Simulation summary

Q: What does GGA-PBEsol give for monoclinic CoNiO2 (No. 10) ((010) plane strained biaxially by -3%) (remark: doubtful: the result may have an error that comes from the set-up or the analysis)?
A: The largest atomic spin magnetic moment is 2.349 μB.

Q: What does GLLB-SC give for cubic Ti4PdPt3Ge4 (No. 215)?
A: The harmonic mean of the directional hole effective masses is 0.669 m_e.

Q: What does PBEsol+D3 give for cubic Mg3PbF8 (No. 221)?
A: The heat of formation is -3.36 eV per atom.

Q: What does GGA-PBEsol give for cubic ordered Sn0.125Si0.375Ge0.5 (No. 215)?
A: The V/N is 22.8 Å³/atom.

Q: What does LDA give for rhombohedral ZrTi4Nb3N8 (No. 160) (ε_[0001] = +1%, uniaxial)?
A: The lattice parameter a is 3.014 Å, the length of lattice vector c is 60.34 Å, the ρ is 7.066 g/cm³, the mean nearest-neighbour distance is 2.125 Å, the shortest N–neighbor distance in the first coordination shell is 2.085 Å and the longest N bond length in the first coordination shell is 2.231 Å.

Task: estimate the HSE result for rhombohedral Pb3PtS8 (No. 166).
Answer: calculated electronic band gap 0.82 eV

Task: estimate the LAK result for In4O4TeSe (Cmmm) (remark: doubtful: it includes the strain energy of another functional's geometry).
Answer: heat of formation -1.18 eV per atom

Q: What does PET-OMat-S (machine-learned potential) give for cubic Ag2O (Pn-3m) (-0.5% biaxial strain in the (001) plane)?
A: The lowest Γ-point phonon frequency excluding acoustic modes (imaginary reported as negative) is 29.41 cm⁻¹.

Task: estimate the GGA-PBEsol result for monoclinic PtCo2NiB4 (No. 6).
Answer: V/N 8.4 Å³/atom

Q: What does r²SCAN give for monoclinic ordered Ta0.25Nb0.75S2 (No. 10) ((001) plane strained biaxially by +1.5%)?
A: The DOS near EF (about ±0.4 eV) is 0.544 states/eV per atom.

Task: estimate the r2SCAN+rVV10 result for hexagonal ordered W0.75Mo0.25S2 (No. 187).
Answer: heat of formation -1.01 eV per atom

Q: What does GGA-PBE give for orthorhombic Hf2ZrV (No. 44) ((001) plane strained biaxially by +0.5%)?
A: The magnetization M is 0.46 μB per atom.

Task: estimate the rSCAN result for Ru4GeSi3 (R3).
Answer: V/N 13.4 Å³/atom

As measured, CdSe (F-43m) has a band gap of 1.67 eV (zincblende).
Q: What does PBE0 give for zinc-blende CdSe (F-43m)?
A: The calculated minimum direct band gap is 2.045 eV.

Task: estimate the GGA-PBE result for tetragonal SnSi6C7 (No. 119) (remark: doubtful).
Answer: effective mass of electrons 0.37 m_e

Task: estimate the LDA result for an isolated sheet of vanadium disulfide (isotropic in-plane strain of -2.4%) (remark: doubtful).
Answer: magnetization M 0.00 μB per atom